Crystal & Symmetry & Case & Functional & Result \\
\hline
BaO$_{4}$ & P2/m, monoclinic & on the lattice of CaO4 & rVV10 & density of states within about 0.2 eV of the Fermi level 0.918 states/eV per atom \\
Ga$_{2}$N$_{2}$NbTi$_{3}$ & P3m1, trigonal & - & AM05 & density of states within about 0.2 eV of the Fermi level 0.489 states/eV per atom \\
MoN$_{2}$Zr & Pmmn, orthorhombic & - & HISS+SOC & density of states within about 0.2 eV of the Fermi level 0.414 states/eV per atom \\
Cu$_{3}$NiZr$_{4}$ & P4/mmm, tetragonal & - & HSE06 & density of states within about 0.2 eV of the Fermi level 0.843 states/eV per atom \\
Ir$_{3}$Zn & P4/mmm, tetragonal & - & PBEsol & density of states within about 0.2 eV of the Fermi level 0.670 states/eV per atom; mean Fermi velocity 5.226 10⁵ m/s; shear modulus (Hill average) 140.3 GPa; Young's modulus (Hill average) 361.3 GPa; elastic constant C11 565.8 GPa; elastic constant C12 129.9 GPa \\
HfP$_{2}$Ru$_{2}$ & I4/mmm, tetragonal & - & r2SCAN & density of states within about 0.2 eV of the Fermi level 0.324 states/eV per atom \\
NTa$_{2}$ & P6$_{3}$/mmc, hexagonal & - & TM & density of states within about 0.2 eV of the Fermi level 0.503 states/eV per atom \\
Cu$_{3}$S$_{4}$Sb & P$\bar{4}$3m, cubic & -1.2% uniaxial strain along [111] & v2-sregTM & density of states within about 0.2 eV of the Fermi level 0.244 states/eV per atom \\
AgAl$_{2}$Ru$_{2}$Ti & Cmmm, orthorhombic & on the lattice of TiRu2RhAl2 & PBEsol & density of states within about 0.2 eV of the Fermi level 0.547 states/eV per atom; Drude plasma energy (mean over directions) 4.399 eV; resistivity times mean free path, ρλ (mean over directions) 11.39 10⁻¹⁶ Ω m² \\
AgB & P$\bar{3}$m1, trigonal & on the lattice of PtB & TM & density of states within about 0.2 eV of the Fermi level 0.381 states/eV per atom; mean Fermi velocity 6.962 10⁵ m/s \\
B$_{2}$Fe & Pmmn, orthorhombic & - & HSE06 & density of states within about 0.2 eV of the Fermi level 0.097 states/eV per atom \\
MgPtSbZn & F$\bar{4}$3m, cubic & - & r2SCAN & density of states within about 0.2 eV of the Fermi level 0.448 states/eV per atom; mean Fermi velocity 7.799 10⁵ m/s \\
AgRhRu$_{4}$ & P$\bar{6}$m2, hexagonal & - & r2SCAN & density of states within about 0.2 eV of the Fermi level 1.018 states/eV per atom; Drude plasma energy (mean over directions) 6.538 eV; Drude plasma energy (in the basal plane) 7.300 eV; Drude plasma energy (along c) 4.654 eV; resistivity times mean free path, ρλ (mean over directions) 6.431 10⁻¹⁶ Ω m²; resistivity times mean free path, ρλ (in the basal plane) 5.135 10⁻¹⁶ Ω m² \\
AgBaZn$_{2}$ & Fm$\bar{3}$m, cubic & - & r2SCAN+D3(BJ) & density of states within about 0.2 eV of the Fermi level 0.835 states/eV per atom; mean Fermi velocity 4.433 10⁵ m/s \\
AgAlAuY & F$\bar{4}$3m, cubic & - & LDA & density of states within about 0.2 eV of the Fermi level 0.400 states/eV per atom; mean Fermi velocity 6.887 10⁵ m/s \\
Ni3AgN & Pm-3m & - & LDA (VWN) & density of states within about 0.2 eV of the Fermi level 1.057 states/eV per atom; largest spin moment on one atom 0.000 μB \\
ordered ZnGa$_{0.5}$Al$_{0.5}$ & C2/m, monoclinic & - & HSE06 & density of states within about 0.2 eV of the Fermi level 0.280 states/eV per atom; mean Fermi velocity 14.59 10⁵ m/s \\
Co$_{2}$GaY$_{3}$ & P4/mmm, tetragonal & -1.5% biaxial strain in the (001) plane & r2SCAN+rVV10 & density of states within about 0.2 eV of the Fermi level 0.488 states/eV per atom; spin polarisation near the Fermi level -3.86 %; largest spin moment on one atom 1.481 μB \\
PdTe & P4$_{2}$/mmc, tetragonal & - & mTASK & density of states within about 0.2 eV of the Fermi level 0.119 states/eV per atom \\
D022 Pd$_{3}$V & I4/mmm, tetragonal & +1.5% shear strain between [100] and [001] & r2SCAN+rVV10 & density of states within about 0.2 eV of the Fermi level 0.809 states/eV per atom; mean Fermi velocity 3.340 10⁵ m/s; spin polarisation near the Fermi level 43.26 %; largest spin moment on one atom 1.445 μB \\
LaPdZnGe2 & I-4m2 & -1% biaxial strain in the (110) plane & BEEF-vdW & density of states within about 0.2 eV of the Fermi level 0.276 states/eV per atom; energy relative to the unstrained cell 1.960 meV/atom; mean in-plane stress, positive in tension -1.498 GPa \\
AlBY & Cmcm, orthorhombic & - & WC & density of states within about 0.2 eV of the Fermi level 0.546 states/eV per atom \\
TiZnZr & I4mm, tetragonal & - & TASK & density of states within about 0.2 eV of the Fermi level 0.813 states/eV per atom; mean Fermi velocity 3.275 10⁵ m/s \\
YZn$_{6}$Zr & P$\bar{6}$m2, hexagonal & - & r2SCAN & density of states within about 0.2 eV of the Fermi level 0.417 states/eV per atom \\